[detailed balance with unit sticking on optB88-vdW//rev-vdW-DF2] MoO2Cl/Mo(111) (remark: the same calculation in rev-vdW-DF2 missed its lab check on binding energies): base-10 logarithm of the desorption rate constant in s⁻¹ at 200 °C = -52.9, base-10 logarithm of the desorption rate constant in s⁻¹ at 300 °C = -40.3, base-10 logarithm of the desorption rate constant in s⁻¹ at 400 °C = -31.5